DFT results

At the r²SCAN+rVV10 level, a single Ta adatom on graphene (remark: this method missed its lab check on barriers) shows a minimum activation energy for surface diffusion by hopping of 0.618 eV.

According to HSE06, interstitial As in B20 RuSi (chemical potentials referenced to the elemental phases) (remark: an unsure finite-size correction; not converged with the cell's size; a lower state may be missing; the guest may have taken a host atom's site; not checked against measurements) has a midgap formation energy of 7.02 eV, an equilibrium charge state for a mid-gap Fermi level of 1 e and a defect formation energy at the valence band maximum (q = +1) of 6.64 eV.